Compound & Functional & Interfacial work of separation [J m⁻²] & Shortest distance across the interface [angstrom] & Interface dipole [eV] \\
\hline
P-3m1 CaMg2Bi2(01-11) on P-4m2 InGaSb2(001) [zincblende (100)], fit 2 & r²SCAN+rVV10 & 0.704 & 2.84 & 0.589 \\
C2/c Y2SiO5(20-1) on P-3m1 TiS2(0001) & r²SCAN+rVV10 & 0.401 & 1.63 & -1.27 \\